Pb3SeTe2 [Pmmn] by LDA (remark: doubtful: it includes the strain energy of another functional's geometry) -> formation energy from the elements -0.40 eV/atom
orthorhombic La2Au [Pnma, orthorhombic], Cu_{Au}, 1 in 8 by HSE -> mean density of states in a window of roughly ±0.4 eV centred on E_F 0.740 states/eV per atom
hcp Hf, (0001) slab, 12.5 Å film by GGA-PBEsol -> mean density of states in a window of roughly ±0.2 eV centred on E_F 1.082 states/eV per atom
alpha-FeSi2 by GGA-PBEsol -> mean density of states in a window of roughly ±0.4 eV centred on E_F 0.404 states/eV per atom
tetragonal Ni9Sn2Sb [P4/mmm, tetragonal], Pt_{Ni} (site 4 of 4), 1 in 36 by GGA-PBEsol -> substitution energy E_sub -0.10 eV
orthorhombic InB4Sb5 [Imm2, orthorhombic], (100) slab, 3.7 Å film by GGA-PBEsol -> calculated minimum vertical band gap 1.017 eV
cubic ScNbRuRh [F-43m, cubic] by GGA-PBEsol -> lowest ω_opt(Γ) (< 0 if imaginary) 152.8 1/cm
SrCaMgPAs [Cmc21], neutral Sr vacancy, 60-atom cell, from the pure elements by r2SCAN+rVV10 -> formation enthalpy 5.32 eV